{"formula": "amorphous oxide of Ga and Zn in the atomic ratio 1:5", "case": "H atom (neighbours Zn at 1.68 Å (which has 4 O), Zn at 1.78 Å (4 O); nearest O at 2.67 and 2.86 Å) at interstitial H (charge -1; as H on metal; nearest metals Zn at 1.7 Å, Zn at 1.8 Å, Zn at 2.8 Å, Zn at 3.3 Å and Zn at 3.4 Å)", "xc": "r2SCAN", "remark": "such values missed their lab check, which had only other elements; a learned potential made the glass; usually not the lowest form at this charge; the sign means little, as η is near 1", "quadrupole coupling C_Q of ²H [MHz]": -0.036, "field-gradient asymmetry η": 0.94}
{"formula": "a-In–Ga–Zn–O with cation ratio In:Ga:Zn = 2:3:1", "case": "H atom (of a hydroxyl; nearest O at 0.970 and 1.99 Å; its O has Zn at 1.96 Å (which has 4 O), Zn at 2.13 Å (5 O)) at interstitial H (charge -1; as a hydroxyl; nearest metals Zn at 2.3 Å, Zn at 2.4 Å, Ga at 2.5 Å, Ga at 2.6 Å and Zn at 2.7 Å)", "xc": "r2SCAN", "remark": "such values missed their lab check, which had only other elements; a learned potential made the glass; metals trap two of the electrons, and in HSE06 such forms are almost never as stable as charge +1", "quadrupole coupling C_Q of ²H [MHz]": 0.282, "field-gradient asymmetry η": 0.05}
{"formula": "amorphous oxide of In and Zn in the atomic ratio 1:3", "case": "H atom (neighbours Zn at 1.64 Å (which has 3 O), Zn at 1.68 Å (3 O); nearest O at 2.48 and 2.58 Å) at interstitial H (charge -1; as H on metal; nearest metals Zn at 1.6 Å, Zn at 1.7 Å, Zn at 2.7 Å, In at 2.9 Å and Zn at 3.2 Å)", "xc": "LAK on r2SCAN geometries", "remark": "such values missed their lab check, which had only other elements; a learned potential made the glass; usually not the lowest form at this charge; includes a lasting rearrangement of the glass", "quadrupole coupling C_Q of ²H [MHz]": 0.055, "field-gradient asymmetry η": 0.68}
{"formula": "a-In–Ga–Zn–O with cation ratio In:Ga:Zn = 1:2:1", "case": "H atom (of a hydroxyl; nearest O at 0.964 and 1.92 Å; its O has Ga at 2.09 Å (which has 5 O), In at 2.13 Å (6 O), In at 2.48 Å (5 O)) at interstitial H (charge -1; as a hydroxyl; nearest metals Ga at 2.3 Å, Ga at 2.4 Å, In at 2.5 Å, Ga at 2.6 Å and In at 2.9 Å)", "xc": "LAK on r2SCAN geometries", "remark": "such values missed their lab check, which had only other elements; a learned potential made the glass; metals trap two of the electrons, and in HSE06 such forms are almost never as stable as charge +1; includes a lasting rearrangement of the glass", "quadrupole coupling C_Q of ²H [MHz]": 0.297, "field-gradient asymmetry η": 0.04}
{"formula": "a-In–Ga–Zn–O with cation ratio In:Ga:Zn = 3:2:1", "case": "H atom (neighbours Ga at 1.79 Å (which has 4 O), In at 2.02 Å (5 O); nearest O at 2.49 and 2.56 Å) at an O vacancy holding one H (charge +1; as H on metal; the missing O was bonded to 1 In, 1 Ga and 1 Zn; nearest metals Ga at 1.8 Å, In at 2.1 Å, Zn at 2.3 Å, Ga at 3.1 Å and In at 3.7 Å)", "xc": "LAK on r2SCAN geometries", "remark": "such values missed their lab check, which had only other elements; a learned potential made the glass", "quadrupole coupling C_Q of ²H [MHz]": 0.038, "field-gradient asymmetry η": 0.74}
{"formula": "amorphous-phase InGaZnO4", "case": "H atom (neighbours In at 1.80 Å (which has 4 O), In at 2.17 Å (5 O); nearest O at 2.48 and 2.69 Å) at interstitial H (charge -1; as H on metal; nearest metals In at 1.8 Å, In at 2.2 Å, Zn at 2.4 Å, Ga at 3.1 Å and Ga at 3.3 Å)", "xc": "HSE06 on r2SCAN geometries", "remark": "such values missed their lab check, which had only other elements; a learned potential made the glass; usually not the lowest form at this charge; includes a lasting rearrangement of the glass", "quadrupole coupling C_Q of ²H [MHz]": 0.057, "field-gradient asymmetry η": 0.10}
{"formula": "amorphous oxide of Ga and Zn in the atomic ratio 2:1", "case": "H atom (neighbours Ga at 1.60 Å (which has 3 O); nearest O at 2.49 and 2.57 Å) at an O vacancy holding one H (charge +1; as H on metal; the missing O was bonded to 2 Ga and 2 Zn; nearest metals Ga at 1.7 Å, Ga at 2.2 Å, Zn at 2.5 Å, Zn at 2.5 Å and Zn at 2.9 Å)", "xc": "LAK on r2SCAN geometries", "remark": "such values missed their lab check, which had only other elements; a learned potential made the glass", "quadrupole coupling C_Q of ²H [MHz]": 0.066, "field-gradient asymmetry η": 0.13}
{"formula": "amorphous oxide of In and Zn in the atomic ratio 1:5", "case": "H atom (neighbours Zn at 1.70 Å (which has 3 O), In at 2.08 Å (5 O); nearest O at 2.86 and 2.87 Å) at an O vacancy holding one H (charge -1; as H on metal; the missing O was bonded to 2 In and 2 Zn; nearest metals Zn at 1.8 Å, In at 2.3 Å, In at 2.4 Å, Zn at 2.7 Å and Zn at 3.6 Å)", "xc": "r2SCAN", "remark": "such values missed their lab check, which had only other elements; a learned potential made the glass; it may ionize in a larger cell; metals trap two of the electrons, and in HSE06 such forms are almost never as stable as charge +1", "quadrupole coupling C_Q of ²H [MHz]": 0.051, "field-gradient asymmetry η": 0.18}
{"formula": "amorphous oxide of In and Ga in the atomic ratio 1:5", "case": "H atom (of a hydroxyl; nearest O at 1.002 and 1.62 Å; its O has Ga at 1.84 Å (which has 4 O), Ga at 1.95 Å (4 O)) at an O vacancy holding two H (charge +2; as one H on metal and a hydroxyl; the missing O was bonded to 3 Ga; nearest metals Ga at 1.8 Å, Ga at 2.1 Å, Ga at 2.1 Å, Ga at 3.1 Å and Ga at 3.6 Å)", "xc": "r2SCAN", "remark": "such values missed their lab check, which had only other elements; a learned potential made the glass", "quadrupole coupling C_Q of ²H [MHz]": 0.183, "field-gradient asymmetry η": 0.11}
{"formula": "amorphous oxide of Ga and Zn in the atomic ratio 1:1", "case": "H atom (of a hydroxyl; nearest O at 0.976 and 2.13 Å; its O has Ga at 1.95 Å (which has 5 O), Zn at 2.07 Å (5 O)) at an O vacancy holding two H (charge +2; as one H on metal and a hydroxyl; the missing O was bonded to 2 Ga and 1 Zn; nearest metals Ga at 1.5 Å, Zn at 2.4 Å, Ga at 2.5 Å, Zn at 3.1 Å and Zn at 3.3 Å)", "xc": "LAK on r2SCAN geometries", "remark": "such values missed their lab check, which had only other elements; a learned potential made the glass", "quadrupole coupling C_Q of ²H [MHz]": 0.266, "field-gradient asymmetry η": 0.07}
{"formula": "amorphous oxide of In and Zn in the atomic ratio 5:1", "case": "H atom (neighbours In at 1.83 Å (which has 4 O), In at 2.20 Å (5 O); nearest O at 2.75 and 2.78 Å) at an O vacancy holding one H (charge +1; as H on metal; the missing O was bonded to 3 In; nearest metals In at 2.0 Å, In at 2.3 Å, In at 2.3 Å, Zn at 3.0 Å and In at 3.4 Å)", "xc": "LAK on r2SCAN geometries", "remark": "such values missed their lab check, which had only other elements; a learned potential made the glass", "quadrupole coupling C_Q of ²H [MHz]": 0.047, "field-gradient asymmetry η": 0.46}
{"formula": "amorphous oxide of In and Zn in the atomic ratio 1:1", "case": "H atom (of a hydroxyl; nearest O at 0.987 and 1.81 Å; its O has In at 2.19 Å (which has 5 O), In at 2.27 Å (6 O), In at 2.29 Å (6 O)) at interstitial H (charge +1; as a hydroxyl; nearest metals In at 2.6 Å, In at 2.7 Å, In at 2.8 Å, Zn at 3.0 Å and In at 3.1 Å)", "xc": "LAK on r2SCAN geometries", "remark": "such values missed their lab check, which had only other elements; a learned potential made the glass", "quadrupole coupling C_Q of ²H [MHz]": 0.231, "field-gradient asymmetry η": 0.02}
{"formula": "a-In–Ga–Zn–O with cation ratio In:Ga:Zn = 3:1:1", "case": "H atom (neighbours Ga at 1.79 Å (which has 4 O), In at 1.80 Å (4 O); nearest O at 2.50 and 2.55 Å) at an O vacancy with one H 2.1 Å away (charge -1; as H on metal; the missing O was bonded to 1 In and 3 Zn; the metals nearest to the vacant site are Zn at 1.6 Å, Zn at 1.9 Å, In at 2.0 Å, Zn at 2.7 Å and Zn at 3.3 Å)", "xc": "HSE06 on r2SCAN geometries", "remark": "such values missed their lab check, which had only other elements; a learned potential made the glass; it may ionize in a larger cell; metals trap two of the electrons, and in HSE06 such forms are almost never as stable as charge +1", "quadrupole coupling C_Q of ²H [MHz]": 0.074, "field-gradient asymmetry η": 0.17}
{"formula": "a-In–Ga–Zn–O with cation ratio In:Ga:Zn = 4:2:3", "case": "H atom (neighbours Ga at 1.59 Å (which has 3 O), In at 2.18 Å (5 O); nearest O at 2.45 and 2.55 Å) at an O vacancy holding one H (charge -1; as H on metal; the missing O was bonded to 2 In and 1 Ga; nearest metals In at 1.8 Å, In at 1.8 Å, Ga at 2.1 Å, In at 3.1 Å and Ga at 3.2 Å)", "xc": "r2SCAN", "remark": "such values missed their lab check, which had only other elements; a learned potential made the glass; it may ionize in a larger cell; metals trap two of the electrons, and in HSE06 such forms are almost never as stable as charge +1", "quadrupole coupling C_Q of ²H [MHz]": 0.077, "field-gradient asymmetry η": 0.05}
{"formula": "amorphous oxide of In and Zn in the atomic ratio 2:1", "case": "H atom (neighbours Zn at 1.74 Å (which has 3 O), In at 1.90 Å (5 O); nearest O at 2.46 and 2.48 Å) at an O vacancy with one H 3.8 Å away (charge -1; as H on metal; the missing O was bonded to 3 In and 1 Zn; the metals nearest to the vacant site are Zn at 1.8 Å, In at 1.8 Å, In at 2.2 Å, Zn at 2.9 Å and In at 3.2 Å)", "xc": "LAK on r2SCAN geometries", "remark": "such values missed their lab check, which had only other elements; a learned potential made the glass; it may ionize in a larger cell; metals trap two of the electrons, and in HSE06 such forms are almost never as stable as charge +1", "quadrupole coupling C_Q of ²H [MHz]": 0.054, "field-gradient asymmetry η": 0.39}
{"formula": "amorphous oxide of In and Ga in the atomic ratio 2:1", "case": "H atom (neighbours Ga at 1.72 Å (which has 4 O), In at 1.90 Å (4 O); nearest O at 2.52 and 2.53 Å) at interstitial H (charge -1; as H on metal; nearest metals Ga at 1.7 Å, In at 1.9 Å, In at 2.9 Å, In at 3.2 Å and Ga at 3.6 Å)", "xc": "r2SCAN", "remark": "such values missed their lab check, which had only other elements; a learned potential made the glass; usually not the lowest form at this charge", "quadrupole coupling C_Q of ²H [MHz]": 0.063, "field-gradient asymmetry η": 0.28}
{"formula": "a-In–Ga–Zn–O with cation ratio In:Ga:Zn = 1:4:1", "case": "H atom (of a hydroxyl; nearest O at 0.993 and 1.70 Å; its O has Ga at 2.06 Å (which has 5 O), In at 2.12 Å (5 O)) at interstitial H (charge -1; as a hydroxyl; nearest metals Ga at 2.4 Å, In at 2.4 Å, Ga at 2.5 Å, Zn at 2.6 Å and Ga at 2.7 Å)", "xc": "r2SCAN", "remark": "such values missed their lab check, which had only other elements; a learned potential made the glass; metals trap two of the electrons, and in HSE06 such forms are almost never as stable as charge +1", "quadrupole coupling C_Q of ²H [MHz]": 0.201, "field-gradient asymmetry η": 0.15}
{"formula": "amorphous In-Ga oxide (In:Ga = 3:1)", "case": "H atom (of a hydroxyl; nearest O at 0.975 and 2.14 Å; its O has In at 2.15 Å (which has 5 O), In at 2.34 Å (6 O), In at 2.37 Å (6 O)) at interstitial H (charge -1; as a hydroxyl; nearest metals In at 2.5 Å, In at 2.5 Å, In at 2.8 Å, In at 3.0 Å and In at 3.3 Å)", "xc": "HSE06 on r2SCAN geometries", "remark": "such values missed their lab check, which had only other elements; a learned potential made the glass; it may ionize in a larger cell; metals trap two of the electrons, and in HSE06 such forms are almost never as stable as charge +1; includes a lasting rearrangement of the glass", "quadrupole coupling C_Q of ²H [MHz]": 0.274, "field-gradient asymmetry η": 0.01}
{"formula": "amorphous In-Ga-Zn oxide (In:Ga:Zn = 2:1:3)", "case": "H atom (of a hydroxyl; nearest O at 1.001 and 1.61 Å; its O has Zn at 1.99 Å (which has 4 O), Zn at 2.02 Å (4 O), Zn at 2.02 Å (3 O)) at interstitial H (charge -1; as a hydroxyl; nearest metals Zn at 2.1 Å, Zn at 2.3 Å, Zn at 2.4 Å, In at 2.5 Å and In at 2.7 Å)", "xc": "HSE06 on r2SCAN geometries", "remark": "such values missed their lab check, which had only other elements; a learned potential made the glass; the structure isn't a minimum in HSE06; metals trap two of the electrons, and in HSE06 such forms are almost never as stable as charge +1; includes a lasting rearrangement of the glass", "quadrupole coupling C_Q of ²H [MHz]": 0.187, "field-gradient asymmetry η": 0.04}
{"formula": "amorphous oxide of Ga and Zn in the atomic ratio 1:2", "case": "H atom (neighbours Zn at 1.70 Å (which has 3 O), Zn at 1.73 Å (2 O); nearest O at 2.75 and 2.79 Å) at an O vacancy holding two H (charge 0; as two H on metals; the missing O was bonded to 4 Zn; nearest metals Zn at 1.6 Å, Zn at 1.8 Å, Zn at 2.3 Å, Zn at 2.6 Å and Zn at 3.4 Å)", "xc": "LAK on r2SCAN geometries", "remark": "such values missed their lab check, which had only other elements; a learned potential made the glass", "quadrupole coupling C_Q of ²H [MHz]": 0.056, "field-gradient asymmetry η": 0.42}